YNi4Zn8 (space group C2/m) by LDA -> DOS within ~0.4 eV of E_F 0.523 states/eV per atom
Ir3Cu2 (space group #166), (10-11) surface plane, 9.2 Å film by HSE12s -> E_vac − E_F 4.98 eV
baddeleyite-type TiO2 (space group P21/c), Cu substituting for Ti, 1 in 8 by r²SCAN -> total magnetic moment per cell 1 μB, max. atomic spin moment m_s 0.490 μB
La5AuSn2 (space group #55), Sb substituting for Sn, 1 in 8 by AM05 -> DOS within ~0.4 eV of E_F 1.101 states/eV per atom
PdNi4, (100) film, about 7 Å thick ({211} on the underlying cubic axes), with Fe for the outermost Ni by GGA-PBEsol -> DOS within ~0.2 eV of E_F 1.302 states/eV per atom, spin polarization near the Fermi level -70.62 %, max. atomic spin moment m_s 2.952 μB
Bi2OS2 (space group P4/nmm), P substituting for S (1-fold site), 25% P by LDA (remark: doubtful: the moment doesn't fit the electron count, so bands are partly filled on this k-mesh) -> total magnetic moment per cell 0.567 μB, max. atomic spin moment m_s 0.236 μB
ordered Rb1.5K0.5CuP (space group #6), neutral P vacancy (8-fold site), 32-atom cell, from the pure elements by MACE-MPA-0 (machine-learned potential) -> defect formation enthalpy ΔH_f 2.96 eV
Ge3Si2 (space group I41/amd), (001) surface, 7.0 Å film, hydrogen-capped by HSE06 -> valence band maximum below the vacuum level 5.43 eV
Ti3Cu2Ga (space group P4/mmm), (110) surface, 5.9 Å film by GGA-PBEsol -> E_vac − E_F 3.99 eV
Hf8CN5 (space group #1), O substituting for N (site 4 of 5), 1 in 10 by BEEF-vdW -> DOS within ~0.4 eV of E_F 0.461 states/eV per atom
BaAlGaB2O7 (space group R3) by AM05 (remark: doubtful: it includes the strain energy of another functional's geometry) -> formation energy from the elements -2.63 eV atom⁻¹
ZrS3 (space group P21/m), Zn substituting for Zr, 1 in 8 by r2SCAN+rVV10 -> length of lattice vector a 5.165 Å, unit cell dimension b 3.631 Å, length of lattice vector c 9.301 Å, average nearest-neighbor distance at the 8-coordinate dopant site 2.854 Å, ΔV/V (per-atom volumes) 3.280 %